Task: estimate the r2SCAN on HSE06 geometries result for C_O–Ga_Al in alpha-Al2O3 (charge -1, spin 1/2, about C1 symmetry, nucleus: O with 3 Al at 1.85 to 1.93 Å and 1 Ga at 1.94 Å, 3.01 Å from the atom with the most spin) (remark: in a test radical the isotropic part was over 25% off the all-electron value).
Answer: isotropic ¹⁷O hyperfine coupling a -9.51 MHz and axial ¹⁷O hyperfine coupling b (A∥ = a + 2b) -2.77 MHz

Q: What does HSE06 give for Y_Hf–Y_Hf in monoclinic HfO2 (P21/c, #14) (charge -1, spin 1/2, about C1 symmetry, nucleus: O with 2 Hf at 1.99 to 2.12 Å and 1 Y at 2.17 Å, 2.9 Å from the atom with the most spin) (remark: a lower, rearranged state exists)?
A: The isotropic ¹⁷O hyperfine coupling a is -6.12 MHz, the axial ¹⁷O hyperfine coupling b (A∥ = a + 2b) is -5.01 MHz, the quadrupole coupling eQVzz/h of ¹⁷O is -1.19 MHz, the field-gradient asymmetry η is 0.48, the net spin on the atom (in its Voronoi cell) is 0.027 electrons and the net s spin on the atom (in its PAW sphere) is 0.001 electrons.